{"compound": "triclinic AlSc₂Rb₃F₁₂", "space_group": "P1̄", "method": "DFT-r2SCAN", "volume per atom [Å³/atom]": 16.7}
{"compound": "CrB-type YSi", "space_group": "Cmcm", "method": "DFT-PBEsol", "density [g/cm3]": 4.61, "energy relative to competing phases [meV/atom]": -89, "N(EF) [per eV per atom]": 0.53, "measured": "density = 4.53 g/cm³ (X-ray)"}